When a Ga substitutional on C (GaC) in 4H-SiC (4H polytype, hexagonal (h) C site, charge -1) is calculated with PBEsol (partly with r2SCAN force constants) + T-matrix (remark: not checked against measurements; the defect's scattering is probably a little low; a charged defect's resonance can depend on the cell's size), the lowest phonon scattering resonance frequency (sharp or broad) from phase-shift analysis is 4.7 THz.